First-principles data

Formula; Symmetry; Case; Method; Remark; Result
(101) surface of α-cristobalite SiO₂ with a single-silanol density of 4.9 nm⁻²; -; F atom (bonded to Ga) of intact adsorbed GaF3, θ = 0.61 nm⁻²; PBEsol ΔSCF on r2SCAN+rVV10 geometries; its lab check passed, but had no case like this; BE(F 1s) relative to E_vac of the surface prior to adsorption (single-line experimental calibration) 690.91 eV
Zr₅AlPb₃; P6₃/mcm; at the r2SCAN equilibrium geometry; HSE06 + Boltzmann transport with a constant mean free path; "the same calculation in r2SCAN missed its lab check; the mean Hall coefficient's sign depends on the scattering that is assumed; so anisotropic that a polycrystal's value can lie far from the mean"; "ordinary R_H (B ∥ a, B → 0, 295 K) -2.30 ×10⁻¹⁰ m³/C; ordinary Hall coefficient R_0 in the low-field limit (T = 295 K, H ∥ c, negative for electrons) -1.64 ×10⁻¹⁰ m³/C; orientationally averaged weak-field ordinary Hall coefficient at 295 K -2.08 ×10⁻¹⁰ m³/C"